Simulation summary

* trigonal Se [P3221], neutral Se vacancy, 27-atom cell, from the pure elements: PBE+rVV10L (remark: doubtful: it includes the strain energy of another functional's geometry) formation enthalpy 1.21 eV
* ScInSe3 [P3m1], sheet, 1 layer: hybrid DFT (HSE06) (remark: doubtful) electron affinity (EA) 3.64 eV
* WMo2N3 [P-6m2], (11-20) surface, 8.5 Å film: DFT (PBE) WF 4.34 eV
* Ta2NbN3 [P-62c], (10-10) surface, 13.6 Å film: DFT (PBEsol) WF 4.58 eV
* tetragonal MgTa$_{2}$O$_{6}$ (001) [#136], 4.6 Å thick film: PBE0@PBE valence band maximum below the vacuum level 9.00 eV
* tetragonal SrAl$_{4}$ [#139], point defect Cs$_{\mathrm{Sr}}$, 1/5 substitution: DFT (PBEsol) energy of substitution 1.87 eV
* cubic Ba$_{2}$ZrPbO$_{6}$ [#225], point defect Sr$_{\mathrm{Ba}}$, 1/8 substitution: DFT (PBEsol) energy of substitution 0.28 eV
* rhombohedral Ga$_{3}$Al$_{2}$As$_{4}$Sb [#160]: PET-MAD-S 1.6 (machine-learned potential) Voigt–Reuss–Hill shear modulus 37.30 GPa, Young's modulus (Voigt–Reuss–Hill average) 93.01 GPa, stiffness matrix element C11 115.2 GPa, stiffness matrix element C12 36.05 GPa, stiffness matrix element C13 29.70 GPa, stiffness matrix element C33 129.9 GPa
* orthorhombic ordered Si$_{0.75}$Ge$_{0.25}$ (010) [#44], 19.3 Å slab, dangling bonds saturated with H: DFT (PBE) electron affinity (EA) 3.97 eV
* rhombohedral InGaPSb (11$\bar{2}$0) [#160], 4.3 Å thick film: PET-OMAD-S (machine-learned potential) surface energy 0.35 J/m^2
* TiSn$_{2}$S$_{6}$, point defect Hf$_{\mathrm{Sn}}$ in a sheet, 1/6 substitution: SCAN (remark: doubtful: the cells may differ in a second way, such as a distortion that only some of them made, so their differences needn't come from the stated change) electron affinity (EA) 5.85 eV
* wurtzite ZnS [P63mc], (10-10) surface, 9.7 Å film: DFT (PBE) calculated minimum direct band gap 2.474 eV [lab value: bulk ZnS (2H, P63mc): band gap 3.91 eV (2 K, gap at Gamma)]
* trigonal TaMoSe$_{4}$ [#164], point defect Cl$_{\mathrm{Se}}$ (site 2 of 4), 1/24 substitution: PBE+D3(BJ) near-Fermi-level density of states (DOS, window half-width ≈ 0.4 eV) 0.320 states/eV per atom
* SnSi4 [Cm], neutral Si vacancy (site 7 of 8), 30-atom cell, Si-rich: DFT (LDA) (remark: doubtful: it includes the strain energy of another functional's geometry) formation enthalpy 2.32 eV
* hexagonal MoP (11$\bar{2}$0) [#187], 9.6 Å thick film: DFT (PBEsol) mean nearest-neighbor separation 2.406 angstrom, vertical distance between the film's topmost and bottommost nuclei 8.290 angstrom, smallest interatomic separation 2.358 angstrom
* wurtzite InAs [P63mc], (11-20) surface, 4.3 Å film: DFT (r2SCAN) mean nearest-neighbor separation 2.587 angstrom, vertical distance between the film's topmost and bottommost nuclei 2.660 angstrom, smallest interatomic separation 2.587 angstrom
* zincblende GaSb (110) [#216], 8.8 Å thick film: DFT (PBE) electron affinity (EA) 4.01 eV [lab value: electron affinity 4.06 eV (single crystal, (110) face, photoelectric threshold minus gap)]
* monoclinic W$_{5}$Mo$_{2}$ (001) [#12], 10.5 Å thick film: DFT (PBE) WF 3.93 eV
* HfSSe, ultrathin sheet: hybrid DFT (HSE06) electron affinity (EA) 4.90 eV
* NiAs-type CrTe (10$\bar{1}$0), 7.1 Å thick film: DFT (PBEsol) maximum local spin moment 4.309 Bohr magnetons
* monoclinic CuBr$_{2}$ [#12], point defect Al$_{\mathrm{Cu}}$, biaxial ε$_{∥}$ = -0.8% on (001), 25% Al: GFN1-xTB (tight binding) (remark: doubtful: the average over energy may be far from the value at the Fermi level itself, and can even change the other way) near-Fermi-level density of states (DOS, window half-width ≈ 0.4 eV) 0.659 states/eV per atom
* zinc-blende GaP [F-43m], neutral Ga vacancy, 32-atom cell: DFT (PBEsol) (remark: doubtful: the moment doesn't fit the electron count, so bands are partly filled on this k-mesh) net μ$_{spin}$ per cell 1.889 Bohr magnetons, maximum local spin moment 0.163 Bohr magnetons
* A15 Nb3Ge [Pm-3n], neutral Nb vacancy, 32-atom cell: SCAN near-Fermi-level density of states (DOS, window half-width ≈ 0.4 eV) 0.895 states/eV per atom
* rhombohedral Cd$_{2}$Sn$_{2}$SSe$_{3}$ [#160], point defect Cd$_{\mathrm{i}}^{×}$, vs. pure elements, 32 atoms/cell: DFT (PBE) (remark: doubtful: it includes the strain energy of another functional's geometry) formation enthalpy 3.49 eV
* orthorhombic NbW [#65]: SevenNet-0 (machine-learned potential) volume per atom 17.1 Å³ per atom
* trigonal InGaAlAs$_{3}$ (11$\bar{2}$0) [#156], 6.3 Å thick film: revPBE+D3(BJ) electron affinity (EA) 4.54 eV
* BaCaF2Cl2 [P4mm], S substituting for Cl (13-fold site), 12.5% S: DFT (PBE) net μ$_{spin}$ per cell 1 Bohr magnetons, maximum local spin moment 0.819 Bohr magnetons
* gamma-P$_{3}$N$_{5}$ (100), 3.9 Å thick film: WC electron affinity (EA) 4.79 eV
* TiTaC2 [P4/mmm]: RPBE near-Fermi-level density of states (DOS, window half-width ≈ 0.4 eV) 0.269 states/eV per atom
* TiTaNbC3 [P-3m1], Sc substituting for Ta (site 2 of 2), 25% Sc: DFT (PBEsol) cell parameter a 3.118 angstrom, length of lattice vector c 15.28 angstrom, mean distance between the dopant and its 6 nearest neighbours 2.281 angstrom, volumetric strain based on volume per atom 0.679 %
* alpha-SnS (010) [#62], 4.0 Å thick film: optB86b-vdW valence band maximum below the vacuum level 5.20 eV [lab value: SnS (Pnma): ionisation energy 4.71 eV (single crystal, 300 K, XPS)]
* rhombohedral Rh$_{2}$O$_{3}$ (0001) [#167], 18.7 Å thick film: PBEsol0 calculated minimum direct band gap 2.646 eV [lab value: bulk Rh2O3 (III, Pbca): band gap 1.2 eV]